{"formula": "wurtzite AlN", "sg": "P63mc", "case": "Ga on Al's site next to Zn on Al's site, charge +1, spin 1, about Cs symmetry, nucleus: Al with 4 N at 1.87 to 1.91 Å, 1.91 Å from the atom with the most spin", "xc": "DFT-HSE06", "quadrupole coupling eQVzz/h of ²⁷Al [MHz]": 4.44, "field-gradient asymmetry η": 0.44, "net spin on the atom (in its Voronoi cell) [electrons]": -0.002, "net s spin on the atom (in its PAW sphere) [electrons]": -0.003, "net p spin on the atom (in its PAW sphere) [electrons]": -0.003, "net d spin on the atom (in its PAW sphere) [electrons]": 0.004}